{"compound": "Lu3Cu3Sb4", "space_group": "I-43d", "system": "temperature: 300", "method": "derived from AMSET without the carriers' screening of phonons (r2SCAN's bands fitted to HSE06's, with spin-orbit coupling), and from the phonons' Boltzmann equation (r2SCAN+rVV10)", "figure of merit zT at 600 K and optimal hole doping, with κl scaled from its 300 K value": 1.44}
{"compound": "LiZr2Rh2CuSn2", "space_group": "R3m", "system": "temperature: 300", "method": "derived from AMSET without the carriers' screening of phonons (r2SCAN's bands fitted to HSE06's, with spin-orbit coupling), and from the phonons' Boltzmann equation (r2SCAN+rVV10)", "figure of merit zT at 600 K and optimal hole doping, with κl scaled from its 300 K value": 2.30}
{"compound": "CsCuO", "space_group": "Cmcm", "system": "temperature: 300", "method": "derived from AMSET without the carriers' screening of phonons (r2SCAN's bands fitted to HSE06's, with spin-orbit coupling), and from the phonons' Boltzmann equation (r2SCAN+U)", "figure of merit zT at 600 K and optimal hole doping, with κl scaled from its 300 K value": 0.36}
{"compound": "Sr2HgAs2", "space_group": "Cmc2_1", "method": "derived from AMSET without the carriers' screening of phonons (r2SCAN's bands fitted to HSE06's, with spin-orbit coupling), and from the phonons' Boltzmann equation (r2SCAN+rVV10)", "figure of merit zT at 600 K and optimal hole doping, with κl scaled from its 300 K value": 0.46}
{"compound": "gallium(III) telluride", "space_group": "Cc", "system": "temperature: 300", "method": "derived from AMSET without the carriers' screening of phonons (r2SCAN's bands fitted to HSE06's, with spin-orbit coupling), and from the phonons' Boltzmann equation (r2SCAN+rVV10)", "figure of merit zT at 600 K and optimal hole doping, with κl scaled from its 300 K value": 0.25}
{"compound": "Ba3SnS", "space_group": "Pnma", "system": "temperature: 300", "method": "derived from AMSET without the carriers' screening of phonons (r2SCAN's bands fitted to HSE06's, with spin-orbit coupling), and from the phonons' Boltzmann equation (r2SCAN+rVV10)", "figure of merit zT at 600 K and optimal hole doping, with κl scaled from its 300 K value": 0.29}
{"compound": "Cu2HfTe3", "space_group": "C2/m", "system": "temperature: 300", "method": "derived from AMSET without the carriers' screening of phonons (r2SCAN's bands fitted to HSE06's, with spin-orbit coupling), and from the phonons' Boltzmann equation (r2SCAN+rVV10)", "figure of merit zT at 600 K and optimal hole doping, with κl scaled from its 300 K value": 0.51}
{"compound": "In4S3", "space_group": "C2/m", "system": "temperature: 300", "method": "derived from AMSET without the carriers' screening of phonons (r2SCAN's bands fitted to HSE06's, with spin-orbit coupling), and from the phonons' Boltzmann equation (r2SCAN)", "figure of merit zT at 600 K and optimal hole doping, with κl scaled from its 300 K value": 0.32}
{"compound": "MgZn3Sb4", "space_group": "Pc", "system": "temperature: 300", "method": "derived from AMSET without the carriers' screening of phonons (r2SCAN's bands fitted to HSE06's, with spin-orbit coupling), and from the phonons' Boltzmann equation (r2SCAN+rVV10)", "figure of merit zT at 600 K and optimal hole doping, with κl scaled from its 300 K value": 0.9}
{"compound": "LuSc5Au6Sb8", "space_group": "I-4", "system": "temperature: 300", "method": "derived from AMSET without the carriers' screening of phonons (r2SCAN's bands fitted to HSE06's, with spin-orbit coupling), and from the phonons' Boltzmann equation (r2SCAN+rVV10)", "figure of merit zT at 600 K and optimal hole doping, with κl scaled from its 300 K value": 2.90}
{"compound": "InGa3N4", "space_group": "Cm", "method": "derived from AMSET without the carriers' screening of phonons (r2SCAN's bands fitted to HSE06's, with spin-orbit coupling), and from the phonons' Boltzmann equation (r2SCAN)", "figure of merit zT at 600 K and optimal hole doping, with κl scaled from its 300 K value": 0.020}
{"compound": "Ag2GeTe3", "space_group": "Cmc21", "system": "temperature: 300", "method": "derived from AMSET without the carriers' screening of phonons (r2SCAN's bands fitted to HSE06's, with spin-orbit coupling), and from the phonons' Boltzmann equation (r2SCAN+rVV10)", "figure of merit zT at 600 K and optimal hole doping, with κl scaled from its 300 K value": 1.79}
{"compound": "rock-salt InN", "space_group": "Fm-3m", "method": "derived from AMSET without the carriers' screening of phonons (r2SCAN's bands fitted to HSE06's, with spin-orbit coupling), and from the phonons' Boltzmann equation (r2SCAN)", "figure of merit zT at 600 K and optimal hole doping, with κl scaled from its 300 K value": 0.62}
{"compound": "AgCuZn2Au2Si2Te8", "space_group": "P-4", "system": "temperature: 600, bands: hse06, carriers: holes, doping: 19", "method": "derived from AMSET without the carriers' screening of phonons (r2SCAN's bands fitted to HSE06's, with spin-orbit coupling), and from the phonons' Boltzmann equation (r2SCAN)", "figure of merit zT at 600 K and optimal hole doping, with κl scaled from its 300 K value": 1.48}
{"compound": "YSc2Au3Sb4", "space_group": "I-42d", "system": "temperature: 300", "method": "derived from AMSET without the carriers' screening of phonons (r2SCAN's bands fitted to HSE06's, with spin-orbit coupling), and from the phonons' Boltzmann equation (r2SCAN+rVV10)", "figure of merit zT at 600 K and optimal hole doping, with κl scaled from its 300 K value": 2.63}
{"compound": "AgCu2PSe4", "space_group": "Pmn2_1", "system": "temperature: 300", "method": "derived from AMSET without the carriers' screening of phonons (r2SCAN's bands fitted to HSE06's, with spin-orbit coupling), and from the phonons' Boltzmann equation (r2SCAN)", "figure of merit zT at 600 K and optimal hole doping, with κl scaled from its 300 K value": 1.40}